{"formula": "ordered AlP₀.₅As₀.₅", "sg": "No. 8", "case": "-0.8% isotropic strain within the (001) plane", "xc": "GFN1-xTB (tight binding)", "strain energy [meV atom⁻¹]": 1.266, "average in-plane stress (tensile positive) [GPa]": -1.194}
{"formula": "Ga₆P₂As₃Sb", "sg": "No. 8", "case": "+2.25% shear deformation between [100] and [010]", "xc": "GGA-PBEsol", "strain energy [meV atom⁻¹]": 1.306, "tangential stress [GPa]": 0.822}